First-principles data

Calculations on the band of the O-H stretch of hydrogen-bonded OH bonded to Al and In (one mode per cell) at the reacting site before the step O-AlCl2* + H2O → O-AlCl(OH)* + HCl (earlier: AlCl3 monomer binds at O-H and loses Cl as HCl) on amorphous InGaZnO4 with a surface OH density of 6.9 nm⁻² (simulation cell of 1.2 nm²) with rev-vdW-DF2 (remark: such values missed their lab check in r2SCAN+rVV10; one small patch, and a learned potential made the glass) yield a harmonic normal-mode frequency of 2938 cm-1. Calculations on the reaction SiHCl* → Si* + HCl(g) (elimination from an adsorbed fragment; the group's Cl leaves with one of its own H atoms) bridging the two atoms of one dimer (Si and Si) on otherwise clean Si(001)-2×1 (2.36 nm² cell) with HSE06-D3(BJ)//r²SCAN+rVV10 (remark: not checked against measurements; a structure isn't fully relaxed; the path was followed in a higher electronic state; the products lie above the transition state; the saddle covers only part of the step) yield an activation energy E_a of 0.82 eV. Calculations on B2H6 adsorbate on a clean GaN(10-10) substrate (coverage 1.01 per nm², reacted: 1 of its B on 1 N, 1 of its H on 1 Ga, rearranged, and in the adsorbate 1 B-H bond opened) with ωB97M-V//r²SCAN+rVV10 (remark: not checked against measurements; other products may be lower) yield a reactive chemisorption energy, gas-phase reference (negative = exothermic) of -2.16 eV. Calculations on the band of the Si-O stretch of O bonded to three La and Si (mixed with the symmetric La-O stretch of O bonded to three La and Si; one mode per cell) at the reacting site after the step O-H* + SiMe3(NMe2) → O-SiMe3* + HNMe2 on hexagonal La2O3(0001) hydroxylated to 10.0 OH groups per nm² (simulation cell of 1.2 nm²) with PBEsol (remark: not checked against measurements; one of several forms of this termination; the product may have lower forms) yield an IR intensity per cell with the field normal to the surface of 170 km/mol. With r²SCAN+rVV10//rev-vdW-DF2, we obtain for SiH2I2 adsorbed on Si-terminated IrSi(011) (axes b < a < c) precovered with 7.6 Si per nm² (A = 1.57 nm²) (remark: the same calculation in rev-vdW-DF2 missed its lab check on clean surfaces) a binding energy to the surface (negative if bound) of -0.63 eV. With PBE0-D3(BJ)/SMD//B3LYP-D4, we obtain for F⁻-induced In–N bond scission in the InN model cluster In(OH)F(H2O)-NHIn(OH)2(H2O) in water (3 additional explicit water molecules, 1 M etchant, pathway in which the metal first binds the incoming group) (remark: this method missed its lab check; includes the metal's uptake of water; the metal may hold too few waters; forms with a further bridge, which can be much lower, were left out) a ΔG_RC relative to isolated reactants (T = 25 °C) of -12.5 kJ mol⁻¹, a Gibbs free energy of the first transition state (In-F bond formation and In-O bond cleavage) relative to the separated reactants at 25 °C of 21.3 kJ mol⁻¹ and a Gibbs free energy of the product complex relative to the separated reactants at 25 °C of -24.8 kJ mol⁻¹. Calculations on the etch step CH3F(g) → CH3 (on 2 Ni) + F (on 2 Ni) (CH3F breaking its C-F bond) on bare Ni(100) (0.96 nm² cell) with r²SCAN+rVV10 yield a transition-state Bader charge of the reacting C atom of 0.08 e and a transition-state Bader charge of the reacting F atom of -0.66 e. With HSE06 on r²SCAN geometries, we obtain for an H atom (neighbours Zn at 1.73 Å (which has 3 O), In at 1.98 Å (5 O); nearest O at 2.72 and 2.83 Å) at an O vacancy holding one H (charge 0; as H on metal; the missing O was bonded to 2 In and 2 Zn; nearest metals Zn at 1.9 Å, In at 2.3 Å, In at 2.3 Å, Zn at 2.5 Å and Zn at 3.1 Å) in amorphous In-Ga-Zn oxide (In:Ga:Zn = 3:1:1) (remark: a learned potential made the glass; it may ionize in a larger cell; this form is never the stable one in HSE06) a site-projected s spin magnetisation (PAW sphere) of 0.018 electrons. Calculations on a surface In atom (bonded to 5 O, and to O of the adsorbate; 0.8 Å below the adsorbate-free surface's top heavy atom; one of 2 alike) beside intact adsorbed HCOOH on clean In2O3(111) (bixbyite, space group Ia-3) (surface coverage 0.56 nm⁻²) with r²SCAN ΔSCF on r²SCAN+rVV10 geometries (remark: at best metastable, as a reacted form is lower; a bond of the surface opens) yield an In 3d5/2 chemical shift referenced to the substrate's own In 3d5/2 line of -0.28 eV, a ΔBE_initial(In 3d5/2) vs. substrate peak of -0.44 eV and a screening component of the substrate-referenced indium 3d5/2 binding-energy shift of 0.16 eV. Calculations on a regular (non-defect) N atom near the Si3N4-on-Si(001) interface (0.1 Å into the Si from interface 1, total charge +1, reaction: H in a bond of the channel → H on the interface's N) with r²SCAN + harmonic transition-state theory (remark: one path at one site in one model; the products have a lower arrangement; only H's modes are counted; no tunnelling; not checked against measurements) yield a KIE (k_H/k_D) of the reverse reaction at 125 °C of 5.0 and a KIE (k_H/k_D) of the reverse reaction at 400 °C of 2.6. With harmonic transition-state theory on optB88-vdW//rev-vdW-DF2, we obtain for the reaction Mo((CH3)3CNH)((CH3)3CN)N* → Mo((CH3)3CN)2N* + H* on Mo/N-terminated β-Mo2N(001) (remark: the same calculation in rev-vdW-DF2 missed its lab check on barriers; the program warned about an electronic state; the barrier may be far too high, as the path may not begin at the reactant's lowest pose) a log10 of the forward rate constant in s⁻¹ at 200 °C of 1.4, a log10 of the forward rate constant in s⁻¹ at 300 °C of 3.6, a log10 of the forward rate constant in s⁻¹ at 400 °C of 5.1 and a log10 of the site-normalized backward rate constant in s⁻¹ at unit coverages, 300 °C of 3.2. Calculations on the Y_Hf–Ti_Hf pair in ordered Hf0.5Zr0.5O2 (Pc, No. 7) (polar orthorhombic phase, Hf and Zr in alternate (001) planes, charge 0, spin 1/2, about C1 symmetry, nucleus: Y with 7 O at 2.14 to 2.55 Å, part of the defect, 4.67 Å from the atom with the most spin) with HSE06 (remark: a lower, rearranged state exists) yield a local spin population from Voronoi analysis of 0.003 electrons, a l = 1 component of the spin population in the atom's PAW sphere of 0.003 electrons, a d-projected spin magnetization within the atom's PAW sphere of 0.001 electrons and a f-orbital spin population in the atom's PAW sphere of 0.001 electrons. Calculations on Zr substituting for Si near the interface of orthorhombic-phase Hf0.5Zr0.5O2(100) on amorphous SiO2 (site in the amorphous SiO2 film, 1.1 Å off interface 1, CN = 4 (O)) with HSE06 (remark: one site in one model; shallow levels aren't counted) yield a favoured charge state with the Fermi level at the valence band edge of orthorhombic Hf0.5Zr0.5O2 of 2 e and a stable charge state with the Fermi level at the CBM of orthorhombic Hf0.5Zr0.5O2 of 0.00 e. With ωB97M-V//ωB97X-D3(BJ), we obtain for the reactant complex of the gas-phase ligand exchange IrH2F4 + SiH4 → IrH3F3 + SiH3F (doublet) (remark: not checked against measurements; a species has a lower, rearranged form; strong spin-orbit coupling is left out) a H − H(separated reactants) at 298 K of 22.8 kJ mol⁻¹. Calculations on one impact of a neutral 25 eV Ar atom on bare MgO(100) (incident along the normal, on a line that passes 0.62 Å from O at the top and 1.48 Å from Mg at the top, slab at 0 K, depths below the host's highest atom, negative above it) with r²SCAN molecular dynamics (remark: the total energy wasn't well conserved; one trajectory, not a mean) yield a projectile KE after 1.2 fs of 25.04 eV, a projectile KE after 7.1 fs of 25.02 eV, a projectile KE after 13 fs of 24.62 eV, a projectile KE after 19.1 fs of 21.69 eV, a projectile KE after 26.1 fs of 11.48 eV and a projectile KE after 42.1 fs of 1.03 eV. Calculations on the bond-breaking step CO2* → CO* + O* on oxygen-precovered rhodium (211), 7.5 O nm⁻² (A = 1.07 nm²) with rev-vdW-DF2 (remark: this method missed its lab check on clean surfaces' barriers; the barrier may be too high, as the path starts above the reactants' lowest state; the layer rearranges into a higher form than its reference, and a lower one may exist) yield an activation energy (E_a) relative to the adsorbed reactant state of 1.14 eV, a reverse reaction barrier with respect to separately adsorbed products of 0.64 eV and a transition-state energy relative to the gas-phase reactant of 0.85 eV. Calculations on Mo interstitial in a-MgAl2O4 (charge state q = +3, arithmetic mean over cells) with r²SCAN+rVV10 on r²SCAN geometries (remark: not checked against measurements; a learned potential made the glass) yield a barrier for 10 Å migration out of its deepest site of 3.33 eV. Calculations on a ZrS2-supported ZrSSe layer (Se-Zr-S upward) in AbC BaC registry (sites labeled bottom to top, uppercase for anions and lowercase for cations, strained to the same lattice parameter) with r²SCAN+rVV10 (remark: not checked against measurements) yield a total energy minus that of the AbC AcB-stacked structure of 2.06 meV per unit cell, a vertical distance between the nearest atomic planes of adjacent layers of 3.121 Å, an electrostatic potential jump from the vacuum below to the vacuum above of 1.6 mV, an in-plane rigid-layer mode frequency of 15.5 cm-1, a wavenumber of the rigid-layer breathing mode of 35.9 cm-1 and an electron transfer from the bottom layer to the top layer of 0.89 ×10¹² cm⁻². With r²SCAN+rVV10, we obtain for antipolar orthorhombic (Pbca) HfO2 with Sr on 3.12% of the cation sites and W on 3.12% of the cation sites (stress-free, one quasi-random Hf30SrWO64 cell) (remark: not checked against measurements) a shortest cell edge in the pseudocubic setting of 5.005 Å, an intermediate pseudocubic lattice parameter of 5.062 Å and a longest cell edge in the pseudocubic setting of 5.226 Å. With r²SCAN+rVV10, we obtain for a surface O atom (bonded to H and 2 Zn; accepting an H bond from O; 0.3 Å above the adsorbate-free surface's top heavy atom) beside intact adsorbed SiH2Cl2 on hydroxylated wz-ZnO(0001) (5.6 μ-OH nm⁻²) (surface coverage 0.92 nm⁻²) (remark: the slab has an unscreened polarization field; at best metastable, as a reacted form is lower; a bond of the surface opens) a r(O-H) of 0.96 Å, a smallest bonded O–Zn distance of 2.03 Å, a maximum O–Zn bond length of 2.25 Å and an accepted H-bond length (H···acceptor, O donor) of 1.57 Å. With PBEsol ΔSCF on r²SCAN+rVV10 geometries, we obtain for a C atom (in C3H9Si; bonded to 3 H and Si; C-Si 1.88 Å) of reacted SiMe3Cl (split into C3H9Si (on O) and Cl (on Y)) on Y2O3(111) (bixbyite, hydroxylated, bridging OH: 3.1 nm⁻²) (surface coverage 0.52 nm⁻²) (remark: not checked against measurements; other products may be lower) a C 1s binding energy shift relative to C bonded to 3 H and one Si in gas-phase SiMe3Cl of -1.55 eV. With LAK on r²SCAN geometries, we obtain for the 18 Zn atoms in amorphous In-Ga-Zn-O (In:Ga:Zn = 1:2:1) (defect-free quenched configuration #7) (remark: such values missed their lab check; a learned potential made the glass) a mean absolute ⁶⁷Zn NQCC (C_Q) over all Zn nuclei of 22.0 MHz and a mean absolute ⁶⁷Zn quadrupolar coupling constant C_Q over the 15 sites coordinated by 4 O atoms of 22.1 MHz. With r²SCAN+rVV10, we obtain for Pca2₁ Hf0.5Zr0.5O2 with 3.12% Zn on cation sites, compensated by vacancies on 1.56% of O sites (+2% biaxially strained (111) film, disorder represented by a single Zr16Hf15ZnO63 SQS, concerted polarization flip via Pbcm as the oxygens pass between cations from one side of their plane to the other) a cell volume per cation at the saddle point of 33.75 Å³ and a calculated band-gap energy (at the transition state) of 3.84 eV. With r²SCAN+rVV10, we obtain for the reaction N-H* + [Cu(iPr-amd)]2 → N-Cu2(iPr-amd)* + HiPr-amd (first ligand exchange; iPr-amd = N,N'-diisopropylacetamidinato) on β-Si3N4(0001) functionalized with 6.0 NH2 and 6.0 NH per square nanometer (simulation cell of area 1.50 nm²) (remark: not checked against measurements) a pre-reaction adsorption energy (negative = energetically favorable) of -1.34 eV, a reaction energy from separated reactants to separated products of 0.45 eV, a net energy change from isolated reactants to isolated products at the most favorable site examined of 0.06 eV, a reaction energy ΔE from non-interacting reactants to adsorbed products, desorption not included of -0.68 eV and a desorption energy E_des of the gaseous product of 1.13 eV.